Calculated properties

compound & symmetry & system & method & remark & ¹³⁹La isotropic hyperfine coupling constant [MHz] & lanthanum-139 axial hyperfine parameter b (with A∥ = a + 2b) [MHz] \\
\hline
hexagonal lanthana & P-3m1, no. 164 & Cr replacing La (Cr$_{\mathrm{La}}$), charge 0, spin 3/2, about Cs symmetry, nucleus: La with 7 O at 2.36 to 2.80 Å, 3.97 Å from the atom with the most spin, mean of 2 alike & r2SCAN on HSE06 geometries & hardly checked against measurements for such a metal; the isotropic part lacks core polarization & 5.28 & 0.43 \\
baddeleyite-type hafnia & - & defect pair of F replacing O and La replacing Hf (F$_{\mathrm{O}}$–La$_{\mathrm{Hf}}$), charge +1, spin 1/2, on the O site with 3 Hf at a mean 2.08 Å, about C1 symmetry, nucleus: La with 6 O at 2.28 to 2.43 Å and 1 F at 2.32 Å, part of the defect, 2.35 Å from the atom with the most spin & DD-PBE0 on HSE06 geometries & the isotropic part lacks core polarization & 120 & 41.0 \\